Calculations on an W atom dissolved interstitially in amorphous Ta2N (starting positions at the largest voids, after relaxation, mean over sites) with r2SCAN (remark: not checked against measurements; a learned potential made the glass; the glass settled further at some sites) yield a solution energy with bulk tungsten as the reference state of 0.61 eV.
With r2SCAN, we obtain for a cobalt dopant on a nitrogen site (Co_N) in V2N in No. 162 (lowest-energy inequivalent site) (remark: not checked against measurements) a heat of solution of cobalt (references: bulk Co, N2) of 5.57 eV.
With r2SCAN, we obtain for interstitial C in RuAl in Pm-3m (most stable site, C next to 2 Al and 4 Ru, C taken from diamond) (remark: not checked against measurements) a solution energy E_sol excluding zero-point energy of 1.17 eV.
With r2SCAN, we obtain for an Mo atom dissolved interstitially in amorphous Nb2O5 (net charge +6, Fermi energy at midgap, cell average over ground-state sites) (remark: not checked against measurements; a learned potential made the glass) a solution energy with bulk molybdenum as the reference state of -5.14 eV and an E_sol vs. isolated Mo atom of -10.76 eV.
With r2SCAN, we obtain for an W atom dissolved interstitially in amorphous Ni50Ta50 (starting positions at the largest voids, after relaxation, mean over sites) (remark: not checked against measurements; a learned potential made the glass) a solution energy with bulk tungsten as the reference state of 1.31 eV and an E_sol(TS) of the lowest-barrier hop, ref. bulk W of 2.79 eV.
Calculations on a platinum dopant on a nitrogen site (Pt_N) in ZrN in No. 225 with RPBE on r²SCAN geometries (remark: not checked against measurements) yield a heat of solution of platinum (references: bulk Pt, N2) of 4.93 eV.
With r²SCAN+rVV10 on r²SCAN geometries, we obtain for an extra Ga atom in hydrogenated amorphous silicon carbonitride (SiCN:H) with 21% H (charge +1, Fermi level at mid-gap, mean over cells' lowest sites) (remark: not checked against measurements; the glass is a bond-switching model; the guest binds to a flaw of the glass in some cells; the glass settled further in some cells) a solution energy with bulk gallium as the reference state of -0.06 eV and an E_sol vs. isolated Ga atom of -3.09 eV.
With optB86b-vdW on r²SCAN geometries, we obtain for a gold dopant on a silicon site (Au_Si) in CoSi2 in No. 225 (remark: not checked against measurements) a defect formation energy of dissolved Au, chemical potentials fixed by bulk Au and bulk Si of 2.10 eV.